UB (R-3m, rhombohedral) by DFT-r2SCAN => largest atomic moment 1.66 μB, magnetisation 0.00 T, size of the spin polarisation at Fermi level 0.0 %, lead of parallel spins over the best other order -6 meV per magnetic atom
UNS (P4/nmm, tetragonal) by r²SCAN+rVV10 => largest atomic moment 1.02 μB, magnetisation 0.25 T, size of the spin polarisation at Fermi level 100 %, lead of parallel spins over the best other order 12 meV per magnetic atom
Cs3NiO2(O2) (P-1, triclinic) by r²SCAN+U (remark: the magnetic order is undecided) => largest atomic moment 0.74 μB, magnetisation 0.06 T, size of the spin polarisation at Fermi level 100 %, lead of parallel spins over the best other order 3 meV per magnetic atom
K2NiFe(CN)6 (Fm-3m) by DFT-r2SCAN (remark: the magnetic order is undecided) => largest atomic moment 1.68 μB, magnetisation 0.09 T, lead of parallel spins over the best other order 0.0 meV per magnetic atom
Gd2NCl2 (P-3m1) by r²SCAN+rVV10 (remark: the magnetic order is undecided) => largest atomic moment 7.00 μB, magnetisation 1.60 T, size of the spin polarisation at Fermi level 13 %, lead of parallel spins over the best other order 0.0 meV per magnetic atom
Np3Ir2Ga9 (Imm2, orthorhombic) by DFT-r2SCAN => largest atomic moment 3.63 μB, magnetisation 0.00 T, size of the spin polarisation at Fermi level 0.0 %, lead of parallel spins over the best other order -18 meV per magnetic atom
Ti3VFe2P3 (Amm2, orthorhombic) by DFT-r2SCAN => largest atomic moment 1.91 μB, magnetisation 0.00 T, size of the spin polarisation at Fermi level 0.0 %, lead of parallel spins over the best other order -52.9 meV per magnetic atom
MnFeVO4 (P4122, tetragonal) by r²SCAN+U => largest atomic moment 4.11 μB, magnetisation 0.30 T
K5Ti3O8 (P-1, triclinic) by r²SCAN+U => largest atomic moment 0.45 μB, magnetisation 0.00 T, lead of parallel spins over the best other order -1 meV per magnetic atom
FeCo3AlSi (P3m1) by DFT-r2SCAN => largest atomic moment 2.98 μB, magnetisation 1.06 T, size of the spin polarisation at Fermi level 100 %
Sr2NiIr3 (P63/mmc, hexagonal) by DFT-r2SCAN (remark: the magnetic order is undecided) => largest atomic moment 0.60 μB, magnetisation 0.07 T, size of the spin polarisation at Fermi level 18 %, lead of parallel spins over the best other order -0.9 meV per magnetic atom
beta-Cu2P2O7 (C2/m) by DFT-PBE => largest atomic moment 0.60 μB, magnetisation 0.00 T, lead of parallel spins over the best other order -47 meV per magnetic atom
HfFeGe (P-62m, hexagonal) by DFT-r2SCAN => largest atomic moment 2.30 μB, magnetisation 0.00 T, size of the spin polarisation at Fermi level 0.0 %, lead of parallel spins over the best other order -85 meV per magnetic atom
MnTiCl5 (P2/c, monoclinic) by r²SCAN+U (remark: the magnetic order is undecided) => largest atomic moment 4.51 μB, magnetisation 0.40 T, lead of parallel spins over the best other order 0.0 meV per magnetic atom
Re2Ni3Ir4 (P4/mmm, tetragonal) by DFT-r2SCAN => largest atomic moment 0.72 μB, magnetisation 0.09 T, size of the spin polarisation at Fermi level 3 %, lead of parallel spins over the best other order 8 meV per magnetic atom
KCaMoF5 (Pmmm, orthorhombic) by DFT-HSE06 => largest atomic moment 2.01 μB, magnetisation 0.00 T, lead of parallel spins over the best other order -88 meV per magnetic atom
Fe2O3 (C2/c, monoclinic) by DFT-PBE => largest atomic moment 3.11 μB, magnetisation 0.00 T, lead of parallel spins over the best other order -670 meV per magnetic atom [experiment: Fe2O3 (α, corundum, R-3c): ordered moment 5 μB (for Fe); Fe2O3 (γ (maghemite)): saturation magnetisation 0.503 T (0 K)]
MnFe2N (C2221) by DFT-r2SCAN => largest atomic moment 2.99 μB, magnetisation 0.00 T, size of the spin polarisation at Fermi level 0.0 %, lead of parallel spins over the best other order -8 meV per magnetic atom
ZnCoSe2 (R3m, rhombohedral) by DFT-r2SCAN => largest atomic moment 2.33 μB, magnetisation 0.00 T, lead of parallel spins over the best other order -113 meV per magnetic atom
Eu2Pt (Pa-3, cubic) by DFT-PBE => largest atomic moment 6.73 μB, magnetisation 1.71 T, size of the spin polarisation at Fermi level 81 %, lead of parallel spins over the best other order 10 meV per magnetic atom
MgMn2MoO6 (R3, rhombohedral) by DFT-r2SCAN => largest atomic moment 3.96 μB, magnetisation 0.00 T, lead of parallel spins over the best other order -39 meV per magnetic atom
ScCr2F7 (C2/m, monoclinic) by r²SCAN+U => largest atomic moment 2.91 μB, magnetisation 0.00 T, lead of parallel spins over the best other order -133 meV per magnetic atom
BaLaFe3O7 (Cmm2) by r²SCAN+U => largest atomic moment 3.74 μB, magnetisation 0.00 T, lead of parallel spins over the best other order -174 meV per magnetic atom
Li3Cr5NbF18 (P321) by r²SCAN+U (remark: the magnetic order is undecided) => largest atomic moment 3.15 μB, magnetisation 0.30 T, lead of parallel spins over the best other order -5 meV per magnetic atom